RhCo₂ in C2/m, no. 12, -3% uniaxial strain along [010], other dimensions held
functional: GGA-PBEsol
remark: doubtful
total energy per atom referenced to zero strain: 15.78 meV atom⁻¹

Si4GeSn3 in Cm
functional: PET-OMat-S (machine-learned potential)
G_VRH: 34.64 GPa
Young's modulus (Voigt–Reuss–Hill average): 86.34 GPa

BiSn in Fm3̄m, no. 225, +2% uniaxial strain along [110], other dimensions held
functional: PBE+D3(BJ)
total energy per atom referenced to zero strain: 3.097 meV atom⁻¹
uniaxial stress (+ tensile, − compressive): 1.512 GPa

InGa6AlN8 in Pm, -1% biaxial strain in the (010) plane
functional: GGA-PBEsol
largest In–ligand distance in the first coordination shell: 2.127 Å
ε_⊥ (normal to the (010) plane): 0.710 %

AgFeMnO₄ in Imma, no. 74
functional: GGA-PBEsol
remark: not the ground state
net magnetic moment μ: 1.01 μB per atom

BC8 C
functional: GGA-PBE
computed E_gap: 2.37 eV
observed: C (diamond II, Fd-3m): band gap = 5.47 eV

PbSe in Fm3̄m, no. 225, on the lattice of PbS
functional: RPBE
bulk modulus: 65 GPa
observed: unstrained PbSe (Fm-3m): bulk modulus = 50 GPa

ordered W₁.₅Mo₀.₅Ru in Amm2, no. 38, at 16 GPa
functional: WC+SOC
electronic DOS in a window of about ±0.2 eV centered on the Fermi energy: 0.797 states/eV per atom

Li₂NbBiO₆ in R3, no. 146, -1.5% biaxial strain in the (0001) plane
functional: r²SCAN
remark: doubtful
directional harmonic mean hole mass ⟨1/m_h*⟩⁻¹: 1.810 mₑ

Pr4Fe3Sb8 in I-42m
functional: GGA-PBE
heat of formation: -0.61 eV per atom

ordered Cd₀.₅Zn₀.₅O in P3m1, no. 156, +2.4% biaxial strain in the (0001) plane
functional: GGA-PBE
wavenumber of the lowest-lying optical phonon at the Brillouin zone centre (negative if imaginary): 85.56 cm^-1

Zr₂Si₆C₅Ge₃ in P3m1, no. 156
functional: LDA
remark: doubtful: it includes the strain energy of another functional's geometry
heat of formation: 0.05 eV per atom